First-principles data

Formula, System, Functional, Remark, Result
InGaZnO₄ in the amorphous state, "Zn atom (bonded to 5 O; 2.93 Å from the defect) at an O vacancy (charge 0; the missing O was bonded to 1 In and 2 Ga; nearest metals Ga at 1.6 Å, Ga at 1.8 Å, In at 2.3 Å, Zn at 2.9 Å and Zn at 3.0 Å)", r²SCAN, such values missed their lab check; a learned potential made the glass, ⁶⁷Zn quadrupole coupling C_Q (eQV_zz/h) -15.0 MHz; EFG asymmetry parameter η 0.32
non-crystalline In–Ga–Zn oxide with [In]:[Ga]:[Zn] = 2:1:2, "Zn atom (bonded to 3 O; to 4 O without the defect; 1.64 Å from the defect) at an O vacancy (charge 0; the missing O was bonded to 1 In, 1 Ga and 1 Zn; nearest metals Ga at 1.6 Å, Zn at 1.6 Å, In at 2.0 Å, In at 3.5 Å and Ga at 3.6 Å)", r²SCAN, such values missed their lab check; a learned potential made the glass, ⁶⁷Zn quadrupole coupling C_Q (eQV_zz/h) -15.9 MHz; EFG asymmetry parameter η 0.28
amorphous indium-zinc oxide (1:3 In:Zn), "Zn atom (bonded to 4 O; 3.56 Å from the defect) at an O vacancy holding two H (charge +2; as one H on metal and a hydroxyl; the missing O was bonded to 3 In and 1 Zn; nearest metals Zn at 2.1 Å, In at 2.1 Å, In at 2.2 Å, In at 2.7 Å and Zn at 2.8 Å)", LAK on r2SCAN geometries, such values missed their lab check; a learned potential made the glass, ⁶⁷Zn quadrupole coupling C_Q (eQV_zz/h) 20.8 MHz
amorphous In-Ga-Zn oxide (In:Ga:Zn = 2:1:1), "Zn atom (bonded to 4 O; 3.49 Å from the defect) at an O vacancy (charge 0; the missing O was bonded to 1 In, 1 Ga and 1 Zn; nearest metals Zn at 1.5 Å, Ga at 1.7 Å, In at 2.1 Å, Ga at 2.9 Å and Zn at 3.5 Å)", LAK on r2SCAN geometries, such values missed their lab check; a learned potential made the glass, ⁶⁷Zn quadrupole coupling C_Q (eQV_zz/h) 22.9 MHz
non-crystalline In–Ga–Zn oxide with [In]:[Ga]:[Zn] = 1:1:2, "Zn atom (bonded to 4 O; 3.67 Å from the defect) at an O vacancy (charge 0; the missing O was bonded to 1 In and 3 Zn; nearest metals In at 1.6 Å, Zn at 1.8 Å, Zn at 2.3 Å, Zn at 2.4 Å and Ga at 3.6 Å)", r²SCAN, such values missed their lab check; a learned potential made the glass, ⁶⁷Zn quadrupole coupling C_Q (eQV_zz/h) -18.9 MHz; EFG asymmetry parameter η 0.52
non-crystalline In–Ga–Zn oxide with [In]:[Ga]:[Zn] = 1:3:6, "Zn atom (bonded to 4 O; 3.84 Å from the defect) at an O vacancy holding two H (charge 0; as two H on metals; the missing O was bonded to 1 Ga and 3 Zn; nearest metals Ga at 1.9 Å, Zn at 2.0 Å, Zn at 2.0 Å, Zn at 2.3 Å and Ga at 3.4 Å)", r²SCAN, "such values missed their lab check; a learned potential made the glass; the sign means little, as η is near 1", ⁶⁷Zn quadrupole coupling C_Q (eQV_zz/h) 21.7 MHz; EFG asymmetry parameter η 0.96
amorphous In-Ga-Zn oxide (In:Ga:Zn = 1:1:4), "Zn atom (neighbours O at 1.88, 1.95, 1.99 and 2.00 Å; nearest metal Zn at 2.70 Å; 3.9 Å from the defect) at interstitial H (charge +1; as a hydroxyl; nearest metals Zn at 2.5 Å, In at 2.6 Å, Ga at 2.7 Å, In at 2.8 Å and Zn at 2.9 Å)", LAK on r2SCAN geometries, such values missed their lab check; a learned potential made the glass, ⁶⁷Zn quadrupole coupling C_Q (eQV_zz/h) -14.6 MHz; EFG asymmetry parameter η 0.36
non-crystalline In–Ga–Zn oxide with [In]:[Ga]:[Zn] = 2:1:3, "Zn atom (bonded to 4 O; 3.62 Å from the defect) at an O vacancy holding one H (charge -1; as H on metal; the missing O was bonded to 2 In, 1 Ga and 1 Zn; nearest metals In at 2.1 Å, Zn at 2.1 Å, Ga at 2.1 Å, In at 2.2 Å and Zn at 3.3 Å)", r²SCAN, "such values missed their lab check; a learned potential made the glass; metals trap two of the electrons, and in HSE06 such forms are almost never as stable as charge +1; includes a lasting rearrangement of the glass", ⁶⁷Zn quadrupole coupling C_Q (eQV_zz/h) -21.7 MHz; EFG asymmetry parameter η 0.62
amorphous In-Ga-Zn oxide (In:Ga:Zn = 1:3:2), "Zn atom (bonded to 4 O at 1.90 to 2.00 Å), defect-free, quenched sample 1", r²SCAN, such values missed their lab check; a learned potential made the glass, ⁶⁷Zn quadrupole coupling C_Q (eQV_zz/h) -17.9 MHz; EFG asymmetry parameter η 0.23
non-crystalline In–Ga–Zn oxide with [In]:[Ga]:[Zn] = 4:2:3, "Zn atom (bonded to 5 O at 2.01 to 2.22 Å), quenched, defect-free, sample ID 1", HSE06 on r2SCAN geometries, such values missed their lab check; a learned potential made the glass, ⁶⁷Zn quadrupole coupling C_Q (eQV_zz/h) -11.6 MHz
amorphous In-Ga-Zn oxide (In:Ga:Zn = 3:1:2), "Zn atom (bonded to 4 O; 2.24 Å from the defect) at interstitial H (charge +1; as a hydroxyl; nearest metals Zn at 2.2 Å, Ga at 2.5 Å, Ga at 2.8 Å, Zn at 2.8 Å and In at 3.0 Å)", LAK on r2SCAN geometries, "such values missed their lab check; a learned potential made the glass; the sign means little, as η is near 1", ⁶⁷Zn quadrupole coupling C_Q (eQV_zz/h) 19.3 MHz
amorphous Ga-Zn oxide (Ga:Zn = 1:5), "Zn atom (bonded to 4 O at 1.91 to 2.01 Å), defect-free, quenched sample 2", r²SCAN, such values missed their lab check; a learned potential made the glass, ⁶⁷Zn quadrupole coupling C_Q (eQV_zz/h) 14.0 MHz; EFG asymmetry parameter η 0.49
amorphous indium-zinc oxide (2:1 In:Zn), "Zn atom (bonded to 5 O; to 4 O without the defect; 2.86 Å from the defect) at interstitial H (charge -1; as a hydroxyl; nearest metals Zn at 2.6 Å, In at 2.7 Å, In at 2.8 Å, Zn at 2.9 Å and In at 3.1 Å)", HSE06 on r2SCAN geometries, "such values missed their lab check; a learned potential made the glass; it may ionize in a larger cell; metals trap two of the electrons, and in HSE06 such forms are almost never as stable as charge +1", ⁶⁷Zn quadrupole coupling C_Q (eQV_zz/h) 15.4 MHz
amorphous gallium-zinc oxide (2:1 Ga:Zn), "Zn atom (bonded to 4 O; 3.86 Å from the defect) at interstitial H (charge -1; as H on metal; nearest metals Ga at 1.6 Å, Ga at 2.1 Å, Ga at 2.9 Å, Zn at 3.1 Å and Zn at 3.2 Å)", LAK on r2SCAN geometries, such values missed their lab check; a learned potential made the glass; usually not the lowest form at this charge; includes a lasting rearrangement of the glass, ⁶⁷Zn quadrupole coupling C_Q (eQV_zz/h) -31.4 MHz
non-crystalline In–Ga–Zn oxide with [In]:[Ga]:[Zn] = 5:1:3, "Zn atom (bonded to 4 O at 1.93 to 2.08 Å), quenched, defect-free, sample ID 3", HSE06 on r2SCAN geometries, such values missed their lab check; a learned potential made the glass, ⁶⁷Zn quadrupole coupling C_Q (eQV_zz/h) 23.6 MHz
amorphous In-Zn oxide (In:Zn = 1:2), "Zn atom (bonded to 4 O; 3.43 Å from the defect) at interstitial H (charge -1; as a hydroxyl; nearest metals Zn at 2.5 Å, Zn at 2.5 Å, Zn at 2.6 Å, Zn at 2.6 Å and In at 2.7 Å)", LAK on r2SCAN geometries, "such values missed their lab check; a learned potential made the glass; it may ionize in a larger cell; metals trap two of the electrons, and in HSE06 such forms are almost never as stable as charge +1", ⁶⁷Zn quadrupole coupling C_Q (eQV_zz/h) 31.8 MHz